Within r2SCAN, Cu3Au-type Cu3Pd is found to have a net magnetic moment of 0.00 μB per atom. Within r2SCAN, Ga3Mn5 (Cmmm) is found to have a net magnetic moment of 0.00 μB per atom. Al2Ni6Dy3 (Im-3m) was studied in r2SCAN (remark: 4f moments left out), where its net magnetic moment equals 0.00 μB per atom. CdCu2SiTeS3 (Cm) was studied in r2SCAN, where its net magnetic moment equals 0.00 μB per atom.